Computed values

With r²SCAN, we obtain for interstitial N (N_{i}) in m-zirconia (remark: the guest may have taken a host atom's site) a r_min(N–Zr), charge state q = -3 of 2.00 Å.
Calculations on an O atom (bonded to 2 In and 1 Ga at 1.83 to 2.13 Å) in low-density amorphous InGaZnO4 (5.53 g/cm³) (pristine, quenched model 4) with LAK on r2SCAN geometries (remark: such values missed their lab check; a learned potential made the glass) yield a C_Q (e²qQ/h) of ¹⁷O of 5.47 MHz.
Calculations on the gas-phase reaction Si(SiCl3)(NMe2)3 → Si(NMe2)3 + SiCl3 with a collision-limit estimate on ωB97M-V//PBE0-D3(BJ) (remark: not checked against measurements) yield an upper-limit estimate of log10(k∞ / s⁻¹) at T = 200 °C of -19.6, an upper-limit estimate of log10(k∞ / s⁻¹) at T = 300 °C of -12.6 and an upper-limit estimate of log10(k∞ / s⁻¹) at T = 400 °C of -7.7.
Calculations on antiperovskite Y3TlC [Pm-3m] (r2SCAN structure) with LAK (remark: its Fermi surface is small, so slight doping could change this greatly) yield an average Fermi velocity of 2.96 ×10⁵ m/s.
Calculations on β-Ga2O3 (C2/m) with Sc on 1.67% of the Ga sites (6.3×10²⁰ cm⁻³) (periodic array of neutral dopants, site beside 6 O, at the undoped r2SCAN lattice, no spin-orbit coupling) with LAK on r2SCAN geometries (remark: not checked against measurements) yield an rms electron–impurity matrix element times supercell volume at momentum transfer 0.56 Å⁻¹, 0.92 eV from the band edge of 36 eV Å³.
Calculations on the reaction HfCp2Me2 → HfC11H13* + CH3* (HfCp2Me2 = bis(cyclopentadienyl)dimethylhafnium) on clean Cu(111) (supercell area of 0.88 nm²) with r2SCAN+rVV10 (remark: this method missed its lab check on barriers; from a constrained structure, not a true saddle) yield an activation energy from the adsorbed state of 0.60 eV and an ETS − E(separated reactants) of -0.33 eV.
With G0W0 from r2SCAN + r2SCAN+rVV10 relaxation energies, we obtain for interstitial Si (Si_{i}) in h-boron nitride (remark: a lower state may be missing; the host's gap may be too narrow; not converged with the cell's size; not checked against measurements) a (2−/−) charge transition level above the VBM of 5.27 eV.
Calculations on polar orthorhombic (Pca21) Hf0.5Zr0.5O2 with Zn on 3.12% of the cation sites and compensating vacancies on 1.56% of the O sites (stress-free, one quasi-random Zr16Hf15ZnO63 cell) with r2SCAN+rVV10 yield an ECN(O) of 3.4 and an average first-shell bond length of O of 2.133 Å.